DFT results

optB88-vdW gives Ba<sub>2</sub>GaO<sub>3</sub>Br (space group #129) a hole eff. mass (directional harmonic avg.) of 1.748 m_0. PBEsol predicts that Sr<sub>2</sub>CdO<sub>2</sub>I<sub>2</sub> (space group #12) has a hole eff. mass (directional harmonic avg.) of 1.107 m_0, a Voigt–Reuss–Hill shear modulus of 16.11 GPa, a Young's modulus E in the Hill approximation of 42.10 GPa, a Poisson's ratio (Hill) of 0.307 and a longitudinal wave velocity of the polycrystalline aggregate of 3.273 km s⁻¹. vdW-DF2 gives KAg2PCl6 (space group R3) (remark: doubtful) a hole eff. mass (directional harmonic avg.) of 2.001 m_0. r2SCAN gives TiSi4C5 (space group R3m) a hole eff. mass (directional harmonic avg.) of 0.842 m_0. r2SCAN predicts that BaTl<sub>2</sub>Se<sub>2</sub>O<sub>8</sub> (space group #166) (remark: doubtful: two programs disagree under PBEsol) has a hole eff. mass (directional harmonic avg.) of 2.517 m_0. HSE06 gives double perovskite strontium aluminum niobate (remark: doubtful) a hole eff. mass (directional harmonic avg.) of 1.114 m_0. r2SCAN predicts that Cs2PbZn2S4 (space group C2/m) (-0.8% biaxial strain in the (001) plane) has a hole eff. mass (directional harmonic avg.) of 1.164 m_0, a median photon energy of the optical transitions of 5.713 eV, a total energy per atom referenced to zero strain of 0.871 meV per atom and a ⟨σ<sub>∥</sub>⟩ (tension positive) of -0.544 GPa. SCAN predicts that Rh<sub>4</sub>P<sub>4</sub>Se<sub>3</sub>S (space group #146) has a hole eff. mass (directional harmonic avg.) of 0.383 m_0.